First-principles data

- adsorbed C2H4 on clean CoSi2(111) with a Si–Co–Si triple layer as the outermost layer, not dissociated, surface concentration 0.91E14 cm-2: RPBE (remark: distant slab atoms move, so it may depend on the cell's size) shortest adsorbate–surface C–Si distance 1.97 angstrom